{"compound": "amorphous Al2O3 with 7.2 OH per 100 Å² of surface", "system": "reaction [CH3S]* + Mo(CO)6 → [CH3S]Mo(CO)5* + CO at a full inhibitor layer of methanethiol (bound by MeSH + OH* → CH3S* + H2O; 4.5 per nm²), 1.11 nm² surface unit cell", "method": "r2SCAN+rVV10", "remark": "one patch of a glass that a learned potential made; the slab has a lower form", "QTAIM charge of the reacting S atom at the transition state [e]": -0.77, "QTAIM charge of the reacting Mo atom at the transition state [e]": 1.42, "QTAIM charge of the reacting C atom at the transition state [e]": 1.13}
{"compound": "Cu(111) (clean surface)", "system": "reaction [C6H5S]* + RuO4 → [C6H5S]ORuO3* at a full inhibitor layer of benzenethiol (bound by PhSH → C6H5S* + ½ H2; 5.4 per nm²), less one molecule per cell,, 1.48 nm² surface unit cell", "method": "r2SCAN+rVV10", "QTAIM charge of the reacting S atom at the transition state [e]": -0.07, "QTAIM charge of the reacting O atom at the transition state [e]": -0.81}